CaCN$_{2}$ in No. 166 by r2SCAN, of the electrons alone → Δn 0.468, real part of the refractive index 1.796
Mg$_{7}$TaO$_{5}$N$_{3}$ in No. 99 by HSE06 → theoretical smallest valence-to-conduction band separation at the same k-point 2.07 eV, theoretical fundamental gap including spin–orbit effects 1.96 eV
Sc$_{6}$RhTe$_{2}$ in No. 189 by r2SCAN → maximum local magnetic moment 0.10 Bohr magnetons, magnetic polarization J 0.06 T, absolute value of the spin polarization at E$_{F}$ 14 %, lowest energy among non-FM spin configurations, referenced to FM 2 meV per magnetic atom
MgInF3 in Pm-3m by r2SCAN with independent particles and HSE06's gap, where absorption reaches 1 per μm (remark: by direct transitions alone, 0.37 eV above the indirect gap) → E(α = 1 μm⁻¹) 4.07 eV
RhHg$_{4}$ in No. 229 by PBEsol → theoretical density 12.61 g/cm^3, density of states at the Fermi energy 0.48 per eV per atom
GeH$_{3}$Cl in No. 36 by r2SCAN+D4 → atomic volume 16 Å³/atom
ThNiH$_{4}$ in No. 216 by r2SCAN → atomic volume 10 Å³/atom
Pb2PaO4Cl in P4/mmm by r2SCAN → atomic volume 17 Å³/atom
monoclinic CoAs$_{2}$ by r2SCAN → theoretical VBM–CBM gap 0.2 eV; vs measured: band gap = 0.35 eV (thermal gap, approximate)
La2Th in R-3m by PBEsol → logarithmic average phonon frequency ω$_{log}$ 7.3 meV, London magnetic penetration depth of the defect-free crystal 64 nm, coherence length ξ of the defect-free superconductor 67 nm, superconducting gap variation over the Fermi surface 19 %, λ$_{ep}$⟨(ħω)²⟩ 62 meV²
Hg$_{2}$B$_{5}$O$_{9}$Cl·H$_{2}$O in No. 1, gap: HSE06, wavelength: 532, thickness: 500 by an independent-particle absorption spectrum (PBEsol, shifted to HSE06's gap) → theoretical absorption onset offset E$_{onset}$ − E$_{g}$ 0.39 eV, difference in optical absorption threshold between polarizations 0.26 eV, abs. coeff. (532 nm) 0.00 per μm, photovoltaic efficiency limit for an absorber thickness of 500 nm 0.0 %, n(532 nm) 1.90, birefringence value (Δn) at λ = 532 nm 0.125
CaAuZnP$_{2}$ in No. 156 by PBEsol → theoretical density 6.34 g/cm^3, density of states at the Fermi energy 0.32 per eV per atom